Calculated properties

Task: estimate the PBEsol on r²SCAN geometries result for Zn impurity in niobium(III) nitride (P-6m2) (chemical potentials bounded by the elemental phases or spontaneous vacancy formation, competing compounds not considered) (remark: the same calculation in r2SCAN missed its lab check).
Answer: equilibrium activation energy of diffusion by Nb vacancies, from its most stable site (Nb-rich) 5.69 eV, equilibrium activation energy of diffusion by N vacancies, from its most stable site (Nb-rich) 5.97 eV, equilibrium activation energy of diffusion by Nb vacancies, from its most stable site (N-rich) 3.03 eV and equilibrium activation energy of diffusion by N vacancies, from its most stable site (N-rich) 13.96 eV

Task: estimate the DD-r²SCAN result for a vanadium substitutional on zinc in B4 zinc monoxide (most favourable atomic arrangement for each defect charge) (remark: not checked against measurements).
Answer: transition level above valence band (+3/+2) 0.82 eV, pressure coefficient of the transition level's height above the valence band (+3/+2) -49 meV/GPa and pressure coefficient of the transition level's depth below the conduction band (+3/+2) 65 meV/GPa

Q: What does rev-vdW-DF2 give for an ordered monolayer of the aminosilane C16H34F3NSi (O-H* + R-SiMe2(NMe2) → O-SiMe2R* + HNMe2, R = 12,12,12-trifluorododecyl) on 4H-SiC(0001) surface with 1 ML OH (one per outermost Si atom) (2.04 molecules/nm², 1 per cell) (remark: this kind of calculation missed its lab check; on the hexagonally stacked one of this polytype's two terraces; the reference surface relaxed to a lower form)?
A: The monolayer thickness (from the uncoated surface's top atom to the molecules', not counting H) is 9.9 Å.

Q: What does a mean-field microkinetic model on rev-vdW-DF2 (worse than guessing on published processes) give for thermal ALD of Ni on Ni(111) from Ni(CH2CHCH2)2, then N2H4 (doses: 10 Pa for 2 s then 100 Pa for 10 s, with 5 s purges) (remark: this model missed its lab check; the model has no sink for the precursor's carbon, so any that stays limits growth; saturation is unsure, as dense layers rebuild the surface; unlimited, CVD-like growth from an endless supply of gas, with solid C favoured)?
A: The net Ni growth per cycle (300 °C) is 3.5 atoms/nm² and the net Ni growth per cycle (400 °C) is 9.7 atoms/nm².

Q: What does ωB97X-D3(BJ) give for the gas-phase reaction Ir(Me-amd)(CO)2 + Cl → Ir(CH3NC(CH2)NCH3)(CO)2 + HCl (Me-amd: N,N'-dimethylacetamidinate)?
A: The activation entropy at 298 K and 1 bar (from separated reactants, doublet path) is -134.0 J/(mol K) and the zero-point contribution to the activation enthalpy (from separated reactants, doublet path) is -16.2 kJ/mol.

Q: What does r²SCAN on HSE06 geometries give for F on O's site next to a vacancy of O in HfO2 (Pca21) (charge 0, spin 1/2, on the O site with 3 Hf at a mean 2.10 Å and the O site with 4 Hf at a mean 2.18 Å, about C1 symmetry, nucleus: Hf with 6 O at 2.06 to 2.22 Å, 3.25 Å from the atom with the most spin) (remark: hardly checked against measurements for such a metal; the electron may be partly the host's own; the orbital term is left out, and may be large; the isotropic part lacks core polarization)?
A: The isotropic ¹⁷⁷Hf hyperfine coupling a is -11.1 MHz and the axial ¹⁷⁷Hf hyperfine coupling b (A∥ = a + 2b) is 5.26 MHz.

Task: estimate the RPBE + harmonic transition-state theory on rescaled r²SCAN geometries and vibrations result for B migration by the interstitial mechanism in Ti2N (P42/mnm) (in the fastest direction, along [001], under 1 bar each of B2H6 and H2, as if the solution stayed dilute and no compound formed) (remark: not checked against measurements; one saddle of the network is mostly a move of host atoms, with an assumed prefactor; beyond the dilute limit, so only a formal value).
Answer: log10 of the permeability in atoms/(m s) (400 °C) 19.3 and log10 of the permeability in atoms/(m s) (800 °C) 22.4

Q: What does r²SCAN ΔSCF on r²SCAN+rVV10 geometries give for a Ge atom (in GeH3; bonded to 3 H, and to O of the surface) of reacted GeH4 (split into GeH3 (on O) and H (on Ga)) on β-Ga2O3 (010) surface without adsorbates (surface coverage 0.73 nm⁻²) (remark: its lab check passed, but had no case like this; the surface is metastable, as it has a lower form; a 3p hole stands in for the 3d one; other products may be lower)?
A: The core-level Ge 3d5/2 binding energy (from the vacuum level of the adsorbate-free surface, calibrated to one measured line) is 36.99 eV.

Q: What does harmonic transition-state theory on r²SCAN+rVV10//rev-vdW-DF2 give for the dissociative step Si2H6* → 2 SiH3* on the Si-terminated Mo3Si(110) slab precovered to 8.9 Si nm⁻² (surface cell area 1.35 nm²) (remark: the same calculation in rev-vdW-DF2 missed its lab check on clean surfaces' barriers)?
A: The log10 of the forward rate constant in s⁻¹ (200 °C) is 4.6, the log10 of the forward rate constant in s⁻¹ (300 °C) is 5.8, the log10 of the forward rate constant in s⁻¹ (400 °C) is 6.6, the log10 of the backward rate constant in s⁻¹ (300 °C, per site at unit coverages) is -6.1 and the log10 of the reaction probability per collision from the gas (300 °C) is -5.7.

Q: What does r2SCAN give for one additional La atom in an amorphous SiOₓ network with x = 1.75 (charge state +2, EF at midgap, averaged over the lowest-energy site of each cell) (remark: not checked against measurements; the glass is a bond-switching model)?
A: The solution energy (against bulk La) is 0.69 eV and the solution energy (against a free La atom) is -3.24 eV.

Task: estimate the PBEsol ΔSCF on r²SCAN+rVV10 geometries result for a Si atom (in SiH; bonded to H, and to 4 Mo of the surface) of reacted SiH3 (split into SiH (on Mo) and 2 × H (on Mo)) on clean Mo(110) (surface coverage 0.89 nm⁻²) (remark: its lab check passed, but had no case like this; other products may be lower).
Answer: core-level Si 2p3/2 binding energy (from the Fermi level, calibrated to one measured line) 98.78 eV

Q: What does PW6B95-D3(BJ)//ωB97X-D3(BJ) give for the reactant complex of the gas-phase protolysis Ga(C2H5)2F + HF → Ga(C2H5)F2 + C2H6 (singlet) (remark: not checked against measurements)?
A: The enthalpy at 298 K relative to the separated reactants is -48.5 kJ/mol.

Q: What does RPBE//r²SCAN+rVV10 give for the reaction H(surface) + HBr(g) → Br(surface) + H2(g) on diamond(100)-(2×1), with one H on each dimer atom, after replacing 11.9 H per nm² by Br (1.01 nm² surface cell) (remark: r2SCAN+rVV10 missed its lab check on metals; a rebuilt layer, which a real surface needn't reach)?
A: The mean reaction energy (from zero up to this coverage) is 1.89 eV and the mean reaction energy (from 7.9 per nm² up to this coverage) is 3.07 eV.

Task: estimate the transition-state theory on r²SCAN+rVV10 result for a single Pd adatom at a square-microfacet (A-type) step on the Au(111) surface (remark: this method missed its lab check on barriers).
Answer: rate per path of hopping along the step's foot (25 °C) 370 s⁻¹, rate per path of hopping along the step's foot (100 °C) 38000 s⁻¹, rate per path of hopping along the step's foot (250 °C) 7.4e+06 s⁻¹ and rate per path of hopping along the step's foot (400 °C) 1.4e+08 s⁻¹

Task: estimate the LDA result for Sb-doped rocksalt AlN with 8.33% of the cation sites substituted (relaxed lattice parameters and positions (zero stress), one Al44Sb4N48 SQS, no configurational averaging) (remark: not checked against measurements).
Answer: lattice constant a 4.121 Å

Q: What does r²SCAN on HSE06 geometries give for C on B's site next to a vacancy of B in h-BN (P63/mmc) (at the measured lattice, charge 0, spin 1, about Cs symmetry, nucleus: B with 3 N at 1.40 to 1.46 Å, 1.4 Å from the atom with the most spin) (remark: not fully relaxed)?
A: The quadrupole coupling eQVzz/h of ¹¹B is 3.55 MHz and the net spin on the atom (in its Voronoi cell) is -0.001 electrons.

Task: estimate the HSE06 ΔSCF result for a Si atom (bonded to 2 O at 1.62 to 1.64 Å, 1 F at 1.67 Å and 1 N at 1.73 Å; bonded to the added F; 1.8 Å into the amorphous Si4O5N2 from the interface) at an O vacancy with added F (charge +1; 0.3 Å into the amorphous Si4O5N2 from the interface) in a stack of Si4O5N2 on Si(001) (remark: atoms' shifts narrowly missed their lab check; one small model of the interface; the frozen core made Si's shifts 12% too large in test molecules).
Answer: core-level Si 2p binding-energy shift (relative to the same atom without the defect) 1.36 eV

Q: What does r2SCAN give for S at the coincidence interface of Ru(0001) with bcc Ta(110) (one solute per 0.76 nm² of interface, lattice-matched at 6:5 surface cells with a 19.5° twist, mismatch strain of 0.2% and -1.8% taken up by Ta) (remark: this method missed its lab check; an idealized interface, with no sites tried inside the Ta; the conductor would break within itself first)?
A: The Rice-Wang change in the work of separation per solute atom (negative if embrittling) (solute on the Ru fracture surface) is -3.06 eV and the change in the work of separation per area (solute on the Ru fracture surface) is -0.65 J/m².

Q: What does RPBE//rev-vdW-DF2 give for the reaction Al(CH3CH(CH2)CH3)3(g) + Ru(CO)5(g) → RuAl(s) + 3 CH3C(CH2)CH3(g) + 5 CO(g) + 3/2 H2(g) (remark: this method missed its lab check, putting depositions too far uphill)?
A: The electronic reaction energy is 3.29 eV, the reaction free energy with each gas at 1 bar (200 °C) is -2.50 eV, the reaction free energy with each gas at 1 bar (300 °C) is -3.55 eV and the reaction free energy with each gas at 1 bar (400 °C) is -4.61 eV.

Q: What does r²SCAN+rVV10 give for a shorted capacitor of tetragonal (P4mm) BaTiO3 (001) between Ru(0001) electrodes (11 cation planes thick, ending in TiO2, hcp Ru strained to fit the film, abrupt single-domain model, planes counted from the interface that the polarization points away from) (remark: not checked against measurements)?
A: The mean cation Bader charge in cation plane 7 is 2.29 e, the mean cation Bader charge in cation plane 8 is 1.56 e, the mean cation Bader charge in cation plane 9 is 2.28 e, the mean cation Bader charge in cation plane 10 is 1.56 e and the mean cation Bader charge in cation plane 11 is 2.06 e.

Task: estimate the rev-vdW-DF2//r²SCAN+rVV10 result for the reaction O-SbCl2* + H2O + H2O → O-SbCl(OH)* + HCl + H2O (co-reactant's ligand exchange; following O-H* + SbCl3 → O-SbCl2* + HCl; the grafted Sb is bonded to one O of the surface) on α-cristobalite SiO2(101) with 4.9 single silanols per nm² (1.63 nm² cell) (remark: not checked against measurements).
Answer: co-adsorption energy of both molecules before reaction (negative if bound) -1.21 eV, reaction energy (from the separated reactants to the separated products) 0.55 eV, reaction energy (from the separated reactants to the separated products, at the best site found) 0.32 eV, reaction energy (from the separated reactants to the adsorbed products, before desorption) -0.70 eV and desorption energy of both gaseous products 1.25 eV

Q: What does a mean-field microkinetic model on rev-vdW-DF2 (worse than guessing on published processes) give for the three-pulse thermal ALD process for Ni2Al3 with Ni(PF3)4 first, Al(CH3)3 second and H2 third on Al-terminated Ni2Al3(10-11) (doses: 10 Pa for 2 s then 100 Pa for 10 s then 100 Pa for 10 s, with 5 s purges) (remark: this model missed its lab check; saturation is unsure, as dense layers rebuild the surface; no growth of Ni2Al3; that may be false, as this functional puts deposition too far uphill)?
A: The net Al growth per cycle (100 °C) is 0.00 atoms/nm² and the net Ni growth per cycle (100 °C) is 0.00 atoms/nm².

Task: estimate the DD-PBE0 on HSE06 geometries result for a vanadium substitutional on silicon in disilicon dinitride oxide (Cmc2_1) (charge -1, spin 1, about C1 symmetry, nucleus: Si with 1 O at 1.63 Å and 3 N at 1.68 to 1.74 Å, 3.06 Å from the atom with the most spin) (remark: the isotropic part lacks core polarization).
Answer: isotropic ²⁹Si hyperfine coupling a -13.1 MHz and axial ²⁹Si hyperfine coupling b (A∥ = a + 2b) -0.97 MHz

Task: estimate the r2SCAN result for a Ga atom (bonded to 4 O at 1.83 to 1.90 Å) in amorphous In-Ga-Zn oxide (In:Ga:Zn = 1:2:1) (defect-free, quenched sample 6) (remark: such values missed their lab check; a learned potential made the glass).
Answer: quadrupole coupling C_Q of ⁷¹Ga 14.5 MHz and field-gradient asymmetry η 0.87

Q: What does RPBE//r²SCAN+rVV10 give for initially clean Rh(111) after adsorption of 4.0 N atoms per nm² (0.75 nm² surface cell) (remark: its electronic state is in doubt; r2SCAN+rVV10 missed its lab check on level shifts; r2SCAN+rVV10's magnetism here may be an artefact)?
A: The work function is 5.35 eV and the change in work function from the unmodified surface is 0.36 eV.

Task: estimate the r²SCAN ΔSCF on r²SCAN+rVV10 geometries result for a surface Ta atom (bonded to 10 Ta, and to F of the adsorbate; 0.1 Å above the adsorbate-free surface's top heavy atom; one of 2 alike) beside reacted HF (split into F (on Ta) and H (on Ta)) on clean Ta(110) (surface coverage 0.81 nm⁻²) (remark: its lab check passed, but had no case like this; other products may be lower).
Answer: core-level Ta 4f7/2 binding energy (from the Fermi level, calibrated to one measured line) 22.22 eV, core-level Ta 4f7/2 binding-energy shift (relative to the substrate's own line) 0.66 eV, initial-state part of the Ta 4f7/2 shift (relative to the substrate's own line) 0.80 eV and final-state (screening) part of the Ta 4f7/2 shift (relative to the substrate's own line) -0.14 eV

Task: estimate the ωB97M-V//ωB97X-D3(BJ) result for the gas-phase dissociative ionization e⁻ + NbF4(NEtMe) → NbF4⁺ + NEtMe + 2 e⁻ (remark: not checked against measurements).
Answer: thermochemical threshold energy at 0 K 11.23 eV

Task: estimate the PBEsol result for isolated Ir_ad on Pt(111) (biaxial tension, ε = 3%) (remark: functionals disagree on its spin).
Answer: distance to the nearest Pt atom (at the easiest hop's saddle) 2.39 Å, height above the clean surface's outermost atom (at the easiest hop's saddle) 1.60 Å, Bader charge (at the easiest hop's saddle) 0.09 e and magnitude of its Hirshfeld spin moment (at the easiest hop's saddle) 0.94 μB

Q: What does HSE06 on r²SCAN geometries give for an interstitial La impurity in hydrogenated silicon carbonitride dielectric (amorphous SiCN:H, [H] = 21 at.%) (EF at midgap) (remark: not checked against measurements; the glass is a bond-switching model; the guest binds to a flaw of the glass in some cells)?
A: The most stable charge state is 1 e.

Task: estimate the r²SCAN molecular dynamics result for a primary knock-on phosphorus atom in gallium monophosphide (F-43m) (E_recoil = 14.3 eV, single run, T = 0 K, N = 144 atoms, CN = 4 (Ga), PKA direction [0.75 0.4 1], 54° off the PKA→Ga bond vector, impact parameter b = 1.3 Å to P 3.6 Å ahead).
Answer: number of vacant Ga sites left 0.00, number of vacant P sites left 0.00, number of atoms left out of place (interstitial, shifted or on another element's site) 2, number of atoms that took a like atom's site 0.00 and final distance of the struck atom from its site 1.4 Å

Task: estimate the r²SCAN-D4/SMD//B3LYP-D4 result for the aqueous cleavage of the Si-N bond of Si(NH2)(OH)2-NH2 (a cluster model of silicon nitride) by acid hydrolysis with H3O⁺ (3 further explicit waters, etchant at 1 mol/L, a second alternative to the lowest path found, associative path) (remark: this method missed its lab check; ωB97M-V's Si-N barriers are far below those from measured etch rates).
Answer: Gibbs energy barrier at 25 °C (largest rise from the reactants or any minimum reached first) 31.7 kJ/mol

Task: estimate the r2SCAN result for an In atom (bonded to 5 O at 2.07 to 2.23 Å) (the lower in coupling of 2 such) in amorphous In-Ga-Zn oxide (In:Ga:Zn = 2:1:2) (defect-free, quenched sample 5) (remark: such values missed their lab check, which had only other elements; a learned potential made the glass).
Answer: quadrupole coupling C_Q of ¹¹⁵In -206 MHz and field-gradient asymmetry η 0.20